Calculated properties

Ru₈SiGe₇ (R3) was studied in PBEsol, where its volume equals 13.9 A^3/atom. W4Rh5Zn (P4/mmm) was studied in r²SCAN+SOC (remark: doubtful: it includes the strain energy of another functional's geometry), where its heat of formation equals -0.22 eV per atom. Neutral hydrogen at an interstitial site (Hᵢ) in Zr₆VSb₂ (zirconium vanadium antimonide) (P31m) (27-atom cell, from the pure elements) was studied in r²SCAN+SOC (remark: doubtful: it includes the strain energy of another functional's geometry), where its energy of formation equals -0.70 eV. Within HSE06, titanium replacing tellurium (Ti_Te) in β-TeO₃ (1 in 8) (remark: doubtful: it includes the strain energy of another functional's geometry) is found to have a ΔE_sub of -2.06 eV. Within r2SCAN, Cu₂As₂O₇ (C2/c) (remark: not the ground state) is found to have a theoretical largest energy gap near the Fermi level of 0.800 eV and a theoretical ε(lowest unoccupied) − ε(highest occupied) of 0.800 eV. Within PBEsol, a (010)-oriented surface of ScBi₃O₆ (scandium bismuth oxide) (P2₁/c) (6.2 Å film) is found to have an ionization potential of 5.49 eV. Within r2SCAN, zirconium replacing titanium (Zr_Ti) in intermetallic TiW₂ (Fd3̄m) (1 in 8) is found to have a density of electronic states g(E) within roughly 0.4 eV on either side of the Fermi level of 0.468 states/eV per atom. A (100)-oriented surface of SrSnS₂ (strontium tin sulfide) (Pmn2₁) (4.1 Å film) was studied in PBEsol, where its conduction band minimum below the vacuum level equals 2.58 eV. A (001)-oriented surface of HgPb₂Br₄ (mercury lead bromide) (C2/m) (7.2 Å film) was studied in r2SCAN, where its surface energy equals 0.17 J m-2. Within PBEsol, a (110)-oriented surface of CdHg₂Se₂Te (Cmc2₁) (19.8 Å film) is found to have a surface energy of 0.20 J m-2. A (010)-oriented surface of intermetallic PdNi₃ (C2/m) (6.4 Å film) was studied in PBEsol, where its work function Φ equals 4.66 eV. Within vdW-DF3-opt2, a (110)-oriented surface of YSc₂In₂N₅ (yttrium scandium indium nitride) (I4/mmm) (7.0 Å film) is found to have a conduction band minimum below the vacuum level of 3.81 eV. A (001)-oriented surface of V₂MoGe₆ (vanadium molybdenum germanide) (C222) (19.7 Å film) was studied in BLYP, where its magnetic moment equals 0.11 μB per atom. Within r2SCAN, Y₂C₃N₆ (C2/m) is found to have a bulk modulus K of 109 GPa. Within MACE-MPA-0 (machine-learned potential), intermetallic ZrIrCoZn (F4̄3m) is found to have a G_VRH of 61.30 GPa, an E_Hill of 165.5 GPa, an elastic tensor component C11 of 223.1 GPa, an elastic tensor component C12 of 164.1 GPa, an elastic tensor component C44 of 99.55 GPa and a Poisson's ratio from the Hill-averaged bulk and shear moduli of 0.350. Within r²SCAN+SOC, a (101̄1)-oriented surface of intermetallic MgZr₂ (C2/m) (10.9 Å film) is found to have a work function Φ of 3.79 eV. Within PET-OMat-S (machine-learned potential), intermetallic Mg₅Hf₃ (P4/mmm) is found to have a bulk modulus K of 53 GPa. A (110)-oriented surface of Ti₄CO (I4₁md) (9.9 Å film) was studied in HSE06, where its density of electronic states g(E) within roughly 0.2 eV on either side of the Fermi level equals 0.517 states/eV per atom. Within r²SCAN+D3(BJ), GaAl4N2P3 (I-4m2) is found to have a heat of formation of -0.78 eV per atom. Within HSE06, a neutral vacant nickel site (Vac_Ni) in intermetallic BaNi₂Ga₂ (I4/mmm) (25-atom cell, from the pure elements) (remark: doubtful: it includes the strain energy of another functional's geometry) is found to have an energy of formation of 0.12 eV. Within BEEF-vdW, a neutral Ti interstitial in TiPt5P (P4/mmm) (28-atom cell) is found to have a density of electronic states g(E) within roughly 0.4 eV on either side of the Fermi level of 0.875 states/eV per atom. Within PBEsol, a (0001) slab of intermetallic TaNi₃ (about 13 Å thick, with Fe for the outermost Ni) is found to have a work function Φ of 5.31 eV. A neutral Cu vacancy (site 2 of 2) in CaPd6Cu6 (C2/m) (26-atom cell) was studied in PBEsol, where its density of electronic states g(E) within roughly 0.4 eV on either side of the Fermi level equals 0.505 states/eV per atom. A (101̄0)-oriented surface of CmCl₃ (P6₃/m) (12.7 Å film) was studied in PBEsol, where its conduction band minimum below the vacuum level equals 4.96 eV. Sulfur replacing phosphorus (S_P) (site 4 of 4) in In₃Al₃P₄As₂ (P3m1) (1 in 12) was studied in r2SCAN, where its ΔE_sub equals 0.40 eV. A neutral vacant palladium site (Vac_Pd) (next to 9 Pd and 3 Rh) in intermetallic RhPd₄ (R3̄m) (35-atom cell) was studied in r2SCAN, where its average outward breathing displacement of the defect's nearest neighbours equals -0.053 Å and its largest displacement of a host atom equals 0.075 Å. Within PBEsol, Ga₂Al₃PAs₄ (Imm2) is found to have a bulk modulus K of 74 GPa. A (101)-oriented surface of intermetallic SrMg₄ (I4/m) (12.8 Å film) was studied in PBEsol, where its surface energy equals 0.78 J m-2. Within r²SCAN+SOC, HfNbN2 (P-6m2) is found to have a density of electronic states g(E) within roughly 0.4 eV on either side of the Fermi level of 0.287 states/eV per atom. Within HSE06, intermetallic CoNi₃Cu₂ (Pmn2₁) is found to have a density of electronic states g(E) within roughly 0.4 eV on either side of the Fermi level of 0.300 states/eV per atom, a near-EF spin polarization of -20.10 % and a largest local spin magnetic moment μ_spin of 2.162 Bohr magnetons. CuAgBiO₄ (copper silver bismuth oxide) (P1̄) was studied in HSE06 (remark: doubtful: it includes the strain energy of another functional's geometry), where its energy relative to the composition-weighted average of Cu₂BiO₄ and Ag₂BiO₄ in their I41/a forms equals -18.65 meV atom⁻¹. A (112̄0)-oriented surface of Hf₂GaC (hafnium gallium carbide) (P6₃/mmc) (8.1 Å film) was studied in r2SCAN, where its work function Φ equals 3.16 eV.